Computed values

BaTe2O6 (space group Cmcm) by DFT-PBEsol → mean electronic relative permittivity 4.694, long-wavelength refractive index (mean over directions) 2.167
SnGe3I8 (space group R-3m, No. 166), 2D sheet, thickness of 3 layers by rVV10 → mean distance to the nearest neighbour 3.070 Å, height between the outermost atoms 17.60 Å, mean spacing of the layers 6.968 Å
ScInGa2O6 (space group P-3m1), Ge substituting for Ga, 1 in 6 by DFT-PBEsol → lattice constant a 3.330 Å, lattice constant c 11.87 Å, mean distance from the doped site to its 5 nearest neighbours 1.874 Å, change in volume per atom 1.014 %
BaAlSi (space group P-6m2, No. 187) by SCAN (remark: doubtful: it includes the strain energy of another functional's geometry) → energy of formation -0.45 eV per atom
PtNiSiGe (space group P21), (100) surface, 10.8 Å film by rev-vdW-DF2 (remark: doubtful: it includes the strain energy of another functional's geometry) → surface energy 1.80 J/m²
Fe2Ni3 (space group Immm, No. 71) by EAM (force field) → volume 11.2 Å³ per atom
Hf4ZrSe10 (space group C2/m, No. 12), 2D sheet, thickness of 2 layers by DFT (r2SCAN) → electron affinity 5.03 eV
w-boron nitride(10-10) surface (space group P6_3mc, No. 186), film thickness 6.6 Å by hybrid DFT (HSE06) → electron affinity 0.92 eV [measured: BN (cubic, F-43m): electron affinity -0.3 eV]
PtPd3Ni2Si3(010) surface (space group Amm2, No. 38), film thickness 15.9 Å by DFT-PBEsol → theoretical band gap 0.00 eV
scandium oxide (Sc2O3) (space group R-3c, No. 167), (0001) surface, film thickness 7.2 Å by DFT-PBE → surface energy 1.14 J/m²
zinc blende beryllium telluride(110) surface, film thickness 17.8 Å by DFT-PBE → theoretical band gap 1.56 eV [measured: bulk BeTe (F-43m): band gap 2.8 eV]
GaAlO3 (space group R3c) by DFT-PBE → volume 9.4 Å³ per atom
TaWN2 (space group Pmm2, No. 25), F(N) center (next to 4 Ta and 2 W), 6.25% F-doped by DFT-PBE → density of states within about 0.4 eV of the Fermi level 0.396 states/eV per atom
Si2GeSn (space group R3m) by DFT (r2SCAN) → lattice constant a 4.085 Å, lattice constant c 20.09 Å
rutile (titanium dioxide), (100) surface, film thickness 11.5 Å by hybrid DFT (HSE06) → theoretical smallest direct gap 3.600 eV [measured: bulk TiO2 (rutile, P42/mnm): smallest direct gap 3.2 eV]
Si4CGe3(010) surface (space group Cm, No. 8), film thickness 9.2 Å by DFT (LDA) → work function 4.90 eV